Calculated properties

crystal  space group  system  theory  remark  highest zone-center phonon [cm-1]
γ-TiH  P42/mmc, tetragonal  +3% biaxial strain in the (001) plane  PET-OMAD-S (machine-learned potential)  without LO-TO splitting  1410
cubic NiFe  Pm-3m, cubic  -  EAM (force field)  without LO-TO splitting  265